Within harmonic transition-state theory on rev-vdW-DF2, the dissociation of adsorbed AlHCl into adsorbed AlH and Cl on Mo(110) (remark: this method missed its lab check on barriers; further bonds break past the saddle) is found to have a base-10 logarithm of the forward reaction rate constant in s⁻¹ at 200 °C of 8.5, a base-10 logarithm of the forward reaction rate constant in s⁻¹ at 300 °C of 9.1, a base-10 logarithm of the forward reaction rate constant in s⁻¹ at 400 °C of 9.5 and a log10 kb (s⁻¹ per site, unit coverages) at 300 °C of 8.0.
the reaction RuOF* → RuO* + F* on Ru(0001) was studied in harmonic transition-state theory on RPBE//rev-vdW-DF2, where its base-10 logarithm of the forward reaction rate constant in s⁻¹ at 200 °C equals 2.4, its base-10 logarithm of the forward reaction rate constant in s⁻¹ at 300 °C equals 4.2, its base-10 logarithm of the forward reaction rate constant in s⁻¹ at 400 °C equals 5.5 and its log10 kb (s⁻¹ per site, unit coverages) at 300 °C equals 6.9.